[hybrid DFT (HSE06)] tetragonal NbW5Ta2 (I4/mmm, no. 139), using the NbW5Mo2 cell parameters: calculated Eg = 0.00 eV
[PET-OMAD-S (machine-learned potential)] tetragonal MgCdRh2N2 (P4/mmm, no. 123): V/N = 13.1 Å^3/atom
[MACE-MPA-0 (machine-learned potential)] rhombohedral Ba2AgCu (R3m, no. 160), biaxial ε∥ = -3%, (11-20) plane (remark: without LO-TO splitting): highest Γ-point phonon frequency = 134 cm⁻¹
[HISS] orthorhombic YAuAgGa (Imm2, no. 44): mean density of states in a window of roughly ±0.4 eV centred on EF = 0.273 states/eV per atom
[r²SCAN+SOC] orthorhombic Ir6Cd3Al2Ga (Cmmm, no. 65): V/N = 15.0 Å^3/atom
[DFT (r2SCAN)] monoclinic Cs2Au2Te5Se (C2, no. 5): calculated Eg = 0.95 eV
[PET-OMat-S+D3(BJ) (machine-learned potential)] monoclinic PtSeSO8 (Cm, no. 8), biaxial ε∥ = -0.8%, (010) plane (remark: without LO-TO splitting): highest Γ-point phonon frequency = 1271 cm⁻¹
[rMS-RPBEl] orthorhombic HfIrPtNi (Pmmm, no. 47): V/N = 14.6 Å^3/atom
[DFT (LDA)] rhombohedral Ca2Cu3Si (R-3m, no. 166), using the Ca2Ir3Si cell parameters: mean density of states in a window of roughly ±0.2 eV centred on EF = 0.392 states/eV per atom
[DFT (r2SCAN)] AlB2-type MgB2: mean density of states in a window of roughly ±0.2 eV centred on EF = 0.217 states/eV per atom, mean Fermi speed = 8.825 10⁵ m/s
[hybrid DFT (HSE06)] monoclinic BaLaI5 (C2/c, no. 15): calculated direct band gap = 3.257 eV
[hybrid DFT (HSE06)] monoclinic NaLa2TlTe4 (P2/m, no. 10): frequency of the lowest Γ-point optical mode (negative values denote imaginary frequencies) = 37.10 cm⁻¹
[DFT (r2SCAN)] hexagonal MoSiB4 (P6/mmm, no. 191): calculated density = 5.223 g/cc, average nearest-neighbour interatomic distance = 1.963 Å, cell parameter a = 2.992 Å, length of lattice vector c = 6.859 Å, average distance from the Si site to its 12 nearest neighbors = 2.434 Å
[DFT-PBEsol] orthorhombic TiNiB4 (Cmmm, no. 65): Debye temperature derived from elastic moduli = 805.3 K
[DFT (LDA)] Pt3Si (I4/mcm): mean density of states in a window of roughly ±0.4 eV centred on EF = 0.371 states/eV per atom
[DFT (r2SCAN)] orthorhombic Cu2SiS3 (Imm2, no. 44): V/N = 17.4 Å^3/atom
[Hartree-Fock] tetragonal MgZnCdBeSe4 (I-4, no. 82): calculated Eg = 8.76 eV
[DFT-PBEsol] Sn3PbO6 (R3): average high-frequency dielectric constant = 5.417, directionally averaged long-wavelength refractive index = 2.328
[PET-MAD-S 1.6 (machine-learned potential)] Ga3Al2AsSb4 (R3m), -2.4% uniaxial strain along [0001], other dimensions held: strain energy per atom = 5.636 meV atom⁻¹, axial stress under uniaxial loading (tensile positive) = -2.697 GPa
[PET-MAD-S 1.6+D3(BJ) (machine-learned potential)] monoclinic Li2LaBiSe2S2 (P2/m, no. 10): Voigt–Reuss–Hill shear modulus = 24.60 GPa, E_VRH = 62.77 GPa, highest Gamma-point phonon wavenumber of the calculated cell = 291.2 cm⁻¹, Poisson's ratio νH in the Hill approximation = 0.276, polycrystalline longitudinal elastic wave velocity vl = 3.889 km s⁻¹, isotropic aggregate VS = 2.163 km s⁻¹
[DFT-PBEsol] Ti2VC2Si (P-6m2): ΔHf = -0.83 eV per atom
[DFT-PBEsol] triclinic Co3Nb2O8 (P-1, no. 2): bulk modulus = 180 GPa
[PET-MAD-S 1.6 (machine-learned potential)] rhombohedral ScZrN2 (R-3m, no. 166): frequency of the lowest Γ-point optical mode (negative values denote imaginary frequencies) = 199.8 cm⁻¹
[PET-OMat-S (machine-learned potential)] trigonal Ga2B6N5P3 (P3m1, no. 156): C44 = 84.44 GPa, Poisson's ratio νH in the Hill approximation = 0.272, polycrystalline longitudinal elastic wave velocity vl = 9.163 km s⁻¹, isotropic aggregate VS = 5.126 km s⁻¹, Debye temperature derived from elastic moduli = 799.3 K